gaseous SnCl(OMe), name: chloro(methoxo)tin by ωB97M-V//ωB97X-D3(BJ) -> energy of the optimised cation relative to the vertically ionised molecule -0.64 eV, change in anion energy upon geometry optimization from the neutral structure -0.26 eV
gaseous SiMe2(NHSiMe3), name: dimethyl(trimethylsilylamido)silicon by ωB97M-V//ωB97X-D3(BJ) -> energy of the optimised cation relative to the vertically ionised molecule -1.23 eV, change in anion energy upon geometry optimization from the neutral structure -0.78 eV
gaseous ZnF2, name: zinc difluoride by ωB97M-V//ωB97X-D3(BJ) -> energy of the optimised cation relative to the vertically ionised molecule 0.01 eV, change in anion energy upon geometry optimization from the neutral structure -0.64 eV
gaseous PbI4, name: lead tetraiodide by ωB97M-V//ωB97X-D3(BJ) -> energy of the optimised cation relative to the vertically ionised molecule -0.69 eV, change in anion energy upon geometry optimization from the neutral structure -0.84 eV
gaseous Ag(C2H4), name: (ethylene)silver by ωB97M-V//ωB97X-D3(BJ) -> energy of the optimised cation relative to the vertically ionised molecule -0.35 eV, energy change of the anion on relaxation from the neutral geometry (anion consists of weakly bound fragments) -0.51 eV
gaseous Re(OH), name: hydroxorhenium by ωB97M-V//ωB97X-D3(BJ) -> energy of the optimised cation relative to the vertically ionised molecule -0.05 eV, change in anion energy upon geometry optimization from the neutral structure -0.24 eV
gaseous SeMe(vinyl), name: methyl(vinyl)selenium by ωB97M-V//ωB97X-D3(BJ) -> energy of the optimised cation relative to the vertically ionised molecule -0.11 eV
gaseous RhO3, name: rhodium trioxide by ωB97M-V//ωB97X-D3(BJ) (remark: spin-contaminated; a ground state's spin is unsure) -> energy of the optimised cation relative to the vertically ionised molecule -0.01 eV
gaseous PtF, name: platinum monofluoride by ωB97M-V//ωB97X-D3(BJ) (remark: a ground state's spin is unsure) -> energy of the optimised cation relative to the vertically ionised molecule -0.10 eV
gaseous AlCpMe2, name: (cyclopentadienyl)dimethylaluminium by ωB97M-V//ωB97X-D3(BJ) -> energy of the optimised cation relative to the vertically ionised molecule -0.19 eV
gaseous W(CO)5(OH2), name: aquapentacarbonyltungsten by ωB97M-V//ωB97X-D3(BJ) -> energy of the optimised cation relative to the vertically ionised molecule -0.35 eV, energy change of the anion on relaxation from the neutral geometry (anion consists of weakly bound fragments) -0.53 eV
gaseous TiBr3, name: titanium tribromide by ωB97M-V//ωB97X-D3(BJ) -> energy of the optimised cation relative to the vertically ionised molecule -0.26 eV, change in anion energy upon geometry optimization from the neutral structure -0.44 eV
gaseous NHCl2, name: dichloroamine by ωB97M-V//ωB97X-D3(BJ) -> energy of the optimised cation relative to the vertically ionised molecule -0.85 eV
gaseous FeI(CO)2, name: dicarbonyliodoiron by ωB97M-V//ωB97X-D3(BJ) -> energy of the optimised cation relative to the vertically ionised molecule -0.44 eV
gaseous AlCl2(NH3), name: amminedichloroaluminium by ωB97M-V//ωB97X-D3(BJ) -> energy of the optimised cation relative to the vertically ionised molecule -1.24 eV, energy change of the anion on relaxation from the neutral geometry (anion consists of weakly bound fragments) -0.57 eV
gaseous GaOF, name: fluorooxogallium by ωB97M-V//ωB97X-D3(BJ) -> energy of the optimised cation relative to the vertically ionised molecule -0.22 eV, change in anion energy upon geometry optimization from the neutral structure -0.84 eV
gaseous InO(OH), name: hydroxooxoindium by ωB97M-V//ωB97X-D3(BJ) -> energy of the optimised cation relative to the vertically ionised molecule -0.21 eV, change in anion energy upon geometry optimization from the neutral structure -0.89 eV
gaseous CH2FCH2F, name: 1,2-difluoroethane by ωB97M-V//ωB97X-D3(BJ) -> energy of the optimised cation relative to the vertically ionised molecule -1.01 eV
gaseous PbH3, name: lead trihydride by ωB97M-V//ωB97X-D3(BJ) -> energy of the optimised cation relative to the vertically ionised molecule -0.93 eV, change in anion energy upon geometry optimization from the neutral structure -0.58 eV
gaseous Ru(CO)2(PF3), name: dicarbonyl(trifluorophosphine)ruthenium by ωB97M-V//ωB97X-D3(BJ) -> energy of the optimised cation relative to the vertically ionised molecule -0.85 eV, change in anion energy upon geometry optimization from the neutral structure -0.36 eV
gaseous GaCl(NMe2), name: chloro(dimethylamido)gallium by ωB97M-V//ωB97X-D3(BJ) -> energy of the optimised cation relative to the vertically ionised molecule -1.26 eV, change in anion energy upon geometry optimization from the neutral structure -0.62 eV
gaseous Mo(CF3)F5, name: pentafluoro(trifluoromethyl)molybdenum by ωB97M-V//ωB97X-D3(BJ) -> energy change of the cation on relaxation from the neutral geometry (with rearrangement) -3.96 eV, change in anion energy upon geometry optimization from the neutral structure -0.74 eV
gaseous Ge(vinyl)4, name: tetravinylgermane by ωB97M-V//ωB97X-D3(BJ) -> energy change of the cation on relaxation from the neutral geometry (with rearrangement) -1.55 eV
gaseous [InBr3]2, name: indium tribromide dimer by ωB97M-V//ωB97X-D3(BJ) -> energy change of the cation on relaxation from the neutral geometry (with rearrangement) -1.09 eV, change in anion energy upon geometry optimization from the neutral structure -1.41 eV